orthorhombic NaYb(CO3)F2 in Pnma
functional: r2SCAN shifted to the HSE06 gap
static index of refraction (electronic only): 1.56
high-frequency dielectric constant: 2.43
index of refraction at 589 nm: 1.57
birefringence in the long-wavelength limit: 0.194
birefringence value (Δn) at λ = 589 nm: 0.218
Abbe number V_d: 44